Calculated properties

| formula | system | functional | remark | E$_{ads}$ before reaction (negative = bound) [eV] | E(separated products) − E(separated reactants) [eV] | reaction energy at the most stable site found, from separated reactants to separated products [eV] | reaction energy ΔE, separated reactants → adsorbed products (before desorption) [eV] | desorption energy of the gaseous product [eV] |
|---|---|---|---|---|---|---|---|---|
| α-cristobalite SiO$_2$(101) surface with a single-silanol density of 4.9 nm⁻² | reaction O-H* + TaCl5 → O-TaCl4* + HCl (first ligand exchange), 1.63 nm² surface cell | rev-vdW-DF2//r2SCAN+rVV10 | not checked against measurements | -0.94 | -0.46 | -0.49 | -0.88 | 0.42 |